formula	space group	case	functional	remark	result
aqueous-phase scission of the silicon–germanium bond in SiH2(GeH3)-GeH3 (a molecular model for SiGe) by the HF2⁻ ion	-	with 3 extra explicit water molecules and 1 M etchant, via an associative route	PBE0-D3(BJ)/SMD//B3LYP-D4	this method missed its lab check	Gibbs free energy of the fourth transition state (2 H transfers) relative to the separated reactants at 25 °C 84.8 kJ mol⁻¹; product-complex free energy at 25 °C, referenced to the free reactants -23.1 kJ mol⁻¹
SiCl3I on Si-terminated HfSi(210) (b < c < a setting)	-	-	rev-vdW-DF2	this method missed its lab check; an adsorbate has partly split	surface binding energy of the adsorbate, E_b (negative if bound) -2.16 eV; formation energy with HCl(g), SiH4(g), HI(g) and H2(g) as reference species -5.16 eV
ZnO (space group P6_3mc) doped with 8.8×10²⁰ cm⁻³ of H replacing 2.08% of the O atoms	-	ordered neutral dopants, r2SCAN lattice parameters of the pristine host, site symmetry 3m, spin-orbit coupling neglected	HSE06 on r2SCAN geometries	this method missed its lab check; another form is close in energy, and other methods may prefer it	Fermi energy measured from the top of the valence band 3.480 eV; energy upshift ΔE of the fundamental absorption edge 1.090 eV; electron Drude effective mass 0.454 m0; unscreened plasma frequency 1.64 eV
low-density non-crystalline InGaZnO4 (mass density 5.24 g/cm³)	-	In atom (bonded to 4 O at 2.01 to 2.11 Å), undefected host, quenched structure no. 4	r²SCAN	such values missed their lab check, which had only other elements; a learned potential made the glass; the sign means little, as η is near 1	quadrupole coupling constant C_Q of ¹¹⁵In 289 MHz; EFG asymmetry parameter η 0.93
N-on-Cl defect in suspended monolayer β-ZrNCl	-	-	HSE06	such values missed their lab check	charge-state transition level (+1/+2) referenced to the VBM 0.29 eV; charge-state transition level (+1/+2) under the CBM 2.60 eV; Fermi-level position of the +2/+1 charge-state transition, with the vacuum level as zero -7.14 eV; charge-state transition level (0/+1) referenced to the VBM 1.43 eV; donor ionization energy (0/+1) 1.46 eV; Fermi-level position of the +1/0 charge-state transition, with the vacuum level as zero -6.00 eV
rutile tin(IV) oxide	#136	V_Sn, charge -3, spin 1/2, about C1 symmetry, nucleus: Sn with 6 O at 1.94 to 2.10 Å, 4.74 Å from the atom with the most spin	PBEsol on HSE06 geometries	-	spin density integrated over the atom's Voronoi cell 0.000 electrons
O-vacancy defect near the interface between Al2O3 and Al0.25Ga0.75N(0001)	-	interface 1: amorphous Al2O3 on the (0001) Ga-terminated face of Al0.25Ga0.75N, site 0.8 Å into the Al2O3, bonded to 2 Al + 1 Ga	r²SCAN	one site in one model; shallow levels aren't counted; a nearby site is lower; a lower state of another sort isn't counted; a lower structure may be missing	preferred charge state in the p-type limit (Fermi level at the Al0.25Ga0.75N VBM) 2 e; stable charge state at the CBM of Al0.25Ga0.75N 0.00 e
bond-breaking step MoO2* → MoO* + O* on silicon-precovered molybdenum (321), 16.2 Si nm⁻²	-	supercell area of 1.11 nm²	harmonic transition-state theory on rev-vdW-DF2	this method missed its lab check on clean surfaces' barriers; the surface itself rearranges; the barrier may be far too high, as the path may not begin at the reactant's lowest pose; the saddle has no imaginary mode on a rigid slab	log10 of the forward rate coefficient in s⁻¹ at 200 °C -2.5; log10 of the forward rate coefficient in s⁻¹ at 300 °C 0.3; log10 of the forward rate coefficient in s⁻¹ at 400 °C 2.3
CH2NH* on Si-terminated t-WSi2(112)	-	-	optB88-vdW//rev-vdW-DF2	the same calculation in rev-vdW-DF2 missed its lab check	surface binding energy of the adsorbate, E_b (negative if bound) -1.83 eV; formation energy referenced to gas-phase CH4, NH3 and H2 0.51 eV
one indium atom on free-standing monolayer 1H-MoTe2 with oxygen in place of one tellurium of the upper face	-	-	RPBE on r2SCAN+rVV10 geometries	not checked against measurements	penetration barrier from above, relative to the landing site 3.40 eV; through-sheet diffusion barrier from below, starting at the landing site 3.09 eV
a Si dangling bond (backed by three O) with added H near the interface of SiO2 on Si(110)	-	4.3 Å into the amorphous SiO2 from interface 2	r²SCAN	one site in one model; a lower structure may be missing; the same calculation in HSE06 missed its lab check	binding energy (positive if bound) relative to interstitial H 5.2 Å into the amorphous SiO2 (Fermi level at the VBM of Si) 2.44 eV; binding energy (positive if bound) relative to interstitial H 5.2 Å into the amorphous SiO2 (Fermi level at mid-gap of Si) 3.20 eV; binding energy (positive if bound) relative to interstitial H 5.2 Å into the amorphous SiO2 (Fermi level at the CBM of Si) 3.74 eV
AlPt3	#127	cell and coordinates from the r²SCAN meta-GGA	r²SCAN	-	ρλ along the a axis at constant λ 12.7 ×10⁻¹⁶ Ω m²; (ρ₀λ)_c, constant mean free path 19.1 ×10⁻¹⁶ Ω m²; ρ·λ (constant-MFP model, with ρ taken as 3/Tr σ) 14.3 ×10⁻¹⁶ Ω m²
amorphous In-Ga-Zn oxide (In:Ga:Zn = 1:3:2)	-	O atom (bonded to 1 In and 2 Zn; 3.97 Å from the defect) at interstitial H (charge +1; as a hydroxyl; nearest metals Zn at 2.4 Å, Zn at 2.5 Å, In at 2.6 Å, Ga at 2.6 Å and In at 2.7 Å)	HSE06 on r2SCAN geometries	such values missed their lab check; a learned potential made the glass	¹⁷O quadrupole coupling constant (C_Q) 4.90 MHz
elemental ruthenium	#194	free-standing 2.35 nm thick (0001) film, 11-monolayer film, J ∥ [1-100], 300 K	r²SCAN	not checked against measurements	ballistic-limit G/W 45.0 G₀/nm; Sharvin conductance per unit cross section G_Sh/A 1.49 ×10¹⁵ S/m²; per-area ballistic conductance ratio (G/A)/(G/A)_bulk 1.06; electrical conductivity normalized to the bulk value for the same constant relaxation time 0.925
wurtzite-phase AlN (0001) layer between two grounded Co-terminated CoAl (001) contacts	-	8 cation planes thick, CsCl-type CoAl strained to fit the film, abrupt single-domain model, at the interface that the polarization points toward	r2SCAN+rVV10	not checked against measurements	vertical distance between the outermost film cations and the electrode's surface plane 1.84 Å; electrode rumpling (first atomic layer) 0.18 Å; net charge of the nearer electrode half by Bader partitioning, normalised to interface area -6.20 e/nm²; mean QTAIM charge of the outermost N atoms in the film -2.33 e; maximum height of the film's N atoms above its outermost cation plane -0.54 Å
vanadium disilicide	#180	randomly placed V vacancies, c = 3.2/100 per lattice site, or 10% relative to V sites only	PBEsol	-	typical d_NN(V–V) 3.07 Å; typical distance d(V–Si) to the closest Si atom 2.47 Å; typical d_NN(Si–Si) 2.46 Å
the gas-phase ligand exchange Cu(Me-amd) + BH3 → CuH + BH2N(C(CH3)(NCH3))(CH3)	-	Me-amd: N,N'-dimethylacetamidinate	transition-state theory with Eckart tunneling on PBE0-D3(BJ)//ωB97X-D3(BJ)	not checked against measurements; in ωB97M-V at 300 °C it's limited by collisions, so only an upper bound; overstated, as the saddle lies below the reactants; the pair may be trapped as a complex	log10 k at 100 °C (high-pressure limit, k in cm³ molecule⁻¹ s⁻¹) -9.2; log10 k at 200 °C (high-pressure limit, k in cm³ molecule⁻¹ s⁻¹) -9.2; log10 k at 300 °C (high-pressure limit, k in cm³ molecule⁻¹ s⁻¹) -9.1; log10 k at 400 °C (high-pressure limit, k in cm³ molecule⁻¹ s⁻¹) -9.1
gas-phase NH2⁺ formation via e⁻ + SnF2(NH2)2 → SnF2(NH2) + NH2⁺ + 2e⁻	-	-	CCSD(T)//ωB97X-D3(BJ)	not checked against measurements	thermodynamic threshold energy at 0 K 14.31 eV
copper	#225	randomly placed interstitial H atoms, defect-to-lattice-site ratio 5.8:100	PBEsol	-	Fermi-level DOS per atom 0.29 states/(eV atom)
pristine (-111) facet of monoclinic-phase ZrO2	-	ordered monolayer of the thiol C8H18S (R-SH → RS* + H*, R = octyl, H* on a surface anion), 2.25 molecules per square nanometre, with 1 in the computational cell	BEEF-vdW on rev-vdW-DF2 geometries	not checked against measurements	monolayer formation energy per molecule from the uncoated substrate and the vapor (negative values favorable) -1.45 eV
bixbyite diindium trioxide	#206	In-site vanadium, lowest formation energy configuration for each q	HSE06	not checked against measurements	min eig(P_ij), elastic dipole tensor, q = +2, E_F − E_VBM = 0 (positive for expansion) -7.6 eV; elastic dipole P_mid (intermediate eigenvalue, positive for outward expansion of the crystal), charge +2, E_F = VBM -7.4 eV; largest principal value of the elastic dipole tensor in charge state +2 with the Fermi level at the VBM (positive for lattice expansion) -3.3 eV
decomposition of adsorbed CHCC to adsorbed CH and adsorbed C2 on Al/Ni-terminated NiAl(110)	-	-	optB88-vdW//rev-vdW-DF2	the same calculation in rev-vdW-DF2 missed its lab check	E_a from the adsorbed reactant 1.35 eV
cubic indium monophosphide	#216	Cd_In	r2SCAN+rVV10	-	cadmium Bader net charge at a total defect charge of -1 0.62 e
dimerized Si(100)-(2×1) with one terminal Si-Cl bond per dimer atom	-	etch step (*Si)2(*SiCl)Si• + CF4(g) → (*Si)2(*SiCl)SiF + CF3(g) (the dangling bond taking F from CF4), cell area 1.18 nm²	r2SCAN+rVV10	its k-points omit Γ, so the gap may be too wide	calculated pre-reaction bandgap of the thin slab with surface states 1.12 eV; calculated E_g of the thin slab at the TS, surface states included 0.46 eV; calculated HOMO–LUMO gap of the thin slab after the step (including surface states, any gaseous product removed) 1.50 eV